Computed values

O diffusion along the coincidence interface of Cu(111) with Ta-terminated trigonal Ta2N(0001), periodic interface cell with 13:9 surface cells, 13.9° between the lattices, Ta2N strain -1.2% × -1.2% by DFT-PBEsol (remark: the same calculation in r2SCAN missed its lab check; an idealized interface) => segregation energy relative to the most stable site in bulk Cu (negative = favourable) -2.50 eV